Simulation summary

| formula | space group | system | lab value | method | remark | result |
|---|---|---|---|---|---|---|
| tetragonal Hf2TaTiCr8 | P-4m2, no. 115 | - | - | MS-B86bl | - | DOS within ~0.4 eV of EF 0.625 states/eV per atom |
| monoclinic Sc4SnAsTe2 | P2/m, no. 10 | - | - | r2SCAN | - | DOS within ~0.2 eV of EF 0.351 states/eV per atom |
| In | I4/mmm | +3% uniaxial strain along [001], other dimensions held | unstrained In (I4/mmm): refractive index 1.39 (at 700 nm) | PBEsol | - | reflectance at 589 nm 88.40 %; RI at 589 nm 1.134; extinction coefficient k at 589 nm 5.878; RI at 193 nm 0.122; extinction coefficient k at 193 nm 1.767 |
| monoclinic In6S7 (hexaindium heptasulfide) | P21/m, no. 11 | uniaxially strained by +0.8% along [010] | - | PBEsol | - | elastic strain energy 0.311 meV/atom; σ (uniaxial, tension positive) 0.570 GPa |
| AuCu3-type YSn3 | Pm-3m, no. 221 | - | - | LAK | - | computed bandgap energy 0.0 eV |
| tetragonal Mo2NbGe2 | P4/mbm, no. 127 | - | - | HSE06 | - | computed bandgap energy 0.0 eV |
| chalcopyrite silver thiogallate | - | biaxial ε∥ = -0.8%, (100) plane | - | PBEsol | - | direction-averaged hole mass mh (harmonic mean) 0.358 m₀; elastic strain energy 0.618 meV/atom; avg. in-plane stress (+ = tension) -0.529 GPa |
| tetragonal CaPt2GaPb | P4/nmm, no. 129 | - | - | N12-SX | - | DOS within ~0.2 eV of EF 0.334 states/eV per atom |
| tetragonal MnZn2 | P4/mmm, no. 123 | - | - | PBEsol | not the ground state; without LO-TO splitting | highest phonon wavenumber at q = 0 (without LO–TO splitting) 293 1/cm |
| trigonal V2IrNi2Si4 | P3m1, no. 156 | uniaxially strained by +2% along [0001] | - | vdW-DF-C09 | - | net magnetic moment μ 0.2 μB/atom |
| trigonal Sn3S2Te4 | P3m1, no. 156 | uniaxially strained by +1.5% along [11-20] | - | rev-vdW-DF2 | - | lattice constant a 3.994 Å; length of lattice vector c 18.49 Å; theoretical density 6.002 g/cm3; average nearest-neighbour interatomic distance 2.836 Å; shortest Te–neighbor distance in the first coordination shell 2.922 Å; longest Te bond length in the first coordination shell 2.972 Å |
| tetragonal Co2Ni9As | P4/mmm, no. 123 | biaxial ε∥ = -0.8%, (001) plane | - | PBEsol | - | lattice constant a 3.459 Å; length of lattice vector c 10.59 Å; theoretical density 9.450 g/cm3; average nearest-neighbour interatomic distance 2.446 Å; shortest Co–neighbor distance in the first coordination shell 2.446 Å; longest Co bond length in the first coordination shell 2.452 Å |